Crystal	Space group	System	Method	Remark	Energy relative to the P3m1 order with 38% unlike pairs [meV/atom]
Mg3Zn5O8	P3m1, No. 156	P3m1 chemical order, 25% hetero-pairs	GGA-PBEsol	-	1.701
GaAlP2	P3m1	P3m1 order with 50% unlike pairs	PBE+D3(BJ)	doubtful: it includes the strain energy of another functional's geometry	0.783